DFT results

According to DFT (r2SCAN), alpha-PtO₂ [P-3m1] has an electronic permittivity of 7.96.

At the DFT (r2SCAN) level, Ba₂HfTe₂Se₂ [Pnma] shows an electronic permittivity of 5.91.

At the DFT (r2SCAN) level, LiGeSbTe3 [P3m1] shows an electronic permittivity of 24.33.

According to DFT (r2SCAN), AgInGeSe4 [I-4] has an electronic permittivity of 7.61, a lowest optical vibration at Γ of 47 cm⁻¹ and a highest vibration at Γ, with the longitudinal shift of 298 cm⁻¹.

At the DFT (r2SCAN) level, LiSH [Ama2] shows an electronic permittivity of 2.98, a lowest optical vibration at Γ of 134 cm⁻¹, a highest vibration at Γ, with the longitudinal shift of 2660 cm⁻¹ and a mean frequency of the polar vibrations of 290 cm⁻¹.

According to hybrid DFT (HSE06), Ba₂SrF₆ [Immm] has an electronic permittivity of 2.17, a lowest optical vibration of 83 cm⁻¹ and a top vibration frequency of 352 cm⁻¹.

According to DFT (r2SCAN), La₂MgTiO₆ [P2₁/c] has an electronic permittivity of 5.07, a lowest optical vibration of -82 cm⁻¹ and a highest vibration at Γ, with the longitudinal shift of 749 cm⁻¹.

According to DFT (r2SCAN), LuInF₆ [Fm-3m] has an electronic permittivity of 1.97, a lowest optical vibration at Γ of -23 cm⁻¹ and a highest vibration at Γ, with the longitudinal shift of 629 cm⁻¹.

According to DFT (r2SCAN), CsScTe₂ [P6₃/mmc] has an electronic permittivity of 7.04.

According to DFT (r2SCAN), cubic CaF₂ has an electronic permittivity of 2.19, a lowest optical vibration of 262 cm⁻¹ and a top vibration frequency of 476 cm⁻¹. Experiment gives CaF2 (Fm-3m) an electronic permittivity of 2.045 (fluorite).

At the DFT (r2SCAN) level, CuTaCl₆ [R-3] shows an electronic permittivity of 6.41, a lowest optical vibration of 26 cm⁻¹, a highest vibration at Γ, with the longitudinal shift of 375 cm⁻¹ and a frequency of Cu in step with its own copies of 69 cm⁻¹.

According to DFT (r2SCAN), KAs₄O₆(N₃) [P6/mmm] has an electronic permittivity of 3.39.